Simulation summary

Formula	Space group	Theory	Result
tetragonal Pd5TaP	P4/mmm	DFT-r2SCAN	states at Fermi level with spin-orbit coupling 0.60 per eV per atom
rhombohedral Tm2H4Se	R-3m	DFT-r2SCAN	electron density of states mass 1.9 m_e; effective density of conduction states at 300 K 6.5e+19 per cm³; distance to the next conduction band 1.18 eV; hole mass 0.15 m_e; hole density of states mass 0.23 m_e; effective density of valence states at 300 K 2.8e+18 per cm³
tetragonal Sn4CuIr3La2	P-4m2	DFT-HSE06	calculated band gap 0.00 eV
monoclinic RhRu4FeTi2B2	P2/m	DFT-r2SCAN	formation energy -0.58 eV per atom
tetragonal Ga2ZnCoCa	P4/mmm	DFT-r2SCAN	reflectance (450 nm) 52 %; reflectance (550 nm) 48 %; reflectance (633 nm) 47 %; reflectance (650 nm) 47 %
hexagonal CrScP	P-62m	DFT-r2SCAN	plasma frequency 1.80 eV; rms Fermi velocity 1.92 ×10⁵ m/s; resistivity times mean free path 32.4 ×10⁻¹⁶ Ω m²; lowest plasma frequency 0.95 eV; highest plasma frequency 2.81 eV; resistivity times mean free path along best axis 14.4 ×10⁻¹⁶ Ω m²
orthorhombic InSHSe	Cmc2_1	r2SCAN+rVV10	electrons per atom (filled shells, In 5s) 1.0; band centre from the valence band top (filled shells, In 5s) -5.81 eV; electrons per atom (filled shells, In 5p) 1.6; electrons per atom (filled shells, H 1s) 0.5; band centre from the valence band top (filled shells, H 1s) -5.50 eV; electrons per atom (filled shells, Se 4p) 4.6
trigonal CrZnCsCl6	P312	r2SCAN+U+rVV10	mean electron effective mass 45.00 electron masses
orthorhombic CuLaBaS3	Pnma	r2SCAN+rVV10	volume 24.6 Å³ per atom
SrAl2S4	Cccm	DFT-r2SCAN	hole mass (along b) 0.62 m_e; hole mass (along a) 1.6 m_e; hole mass (along c) 1.7 m_e
FeNiGa2	P4/mmm	DFT-r2SCAN	volume 12.4 Å³ per atom
triclinic Mg3Cr4P6O24	P-1	r2SCAN+U	net magnetic moment 0.00 μB per atom